{"compound": "amorphous In-Ga-Zn oxide (In:Ga:Zn = 2:3:1)", "system": "O atom (bonded to 2 Ga and 1 Zn; 2.85 Å from the defect) at an O vacancy holding two H (charge +2; as one H on metal and a hydroxyl; the missing O was bonded to 1 In and 2 Ga; nearest metals Ga at 1.9 Å, In at 1.9 Å, Ga at 3.1 Å, Ga at 3.2 Å and Ga at 3.6 Å)", "method": "HSE06 on r2SCAN geometries", "remark": "such values missed their lab check; a learned potential made the glass; includes a lasting rearrangement of the glass", "nuclear quadrupole coupling constant C_Q of ¹⁷O [MHz]": 5.35}
{"compound": "Al8SbAs7", "space_group": "F-43m, cubic", "system": "Ag_i defect, an ordered alloy", "method": "DD-RSH-CAM", "nearest-neighbour Ag–Al distance, charge state +1 [Å]": 2.64, "nearest-neighbour Ag–Al distance, charge state 0 [Å]": 2.62}
{"compound": "HfF4(-111)", "system": "reaction Hf(OCH3)2* + 2 F* → Hf vacancy + HfF2(OCH3)2(g) at a top Hf atom (originally bonded to 6 F), 1.78 nm² cell", "method": "rev-vdW-DF2//r2SCAN+rVV10", "remark": "not checked against measurements; a state may be metastable", "desorption energy of the volatile etch product [eV]": 2.84}
{"compound": "(Si, C)-codoped rock-salt Al0.75Sc0.25N with 2.08% of the cations replaced by Si and 2.08% of the anions by C", "system": "stress-free, one quasi-random Al35Sc12SiCN47 cell", "method": "r2SCAN+rVV10", "effective coordination number of aluminum": 5.9, "mean Al bond length [Å]": 2.055, "effective coordination number of scandium": 5.9, "mean Sc bond length [Å]": 2.155, "effective coordination number of silicon": 5.0, "mean Si bond length [Å]": 1.948}